Formula & System & Theory & Remark & Energy relative to the bulk rutile (P42/mnm) phase and free NH3 at 0 K [meV per cation] & Energy of the crystal that it was cut from relative to the bulk rutile (P42/mnm) phase [meV per cation] \\
\hline
free-standing brookite TiO₂(001) slab with 6 cation layers & NH₃ adsorbed on both surfaces at 1 per 50 Å² each, indexed to lattice parameters 9.2, 5.4 and 5.1 Å & PBEsol on r2SCAN+rVV10 geometries & not checked against measurements; these methods wrongly put other TiO2 phases below rutile & 144.1 & -41.9 \\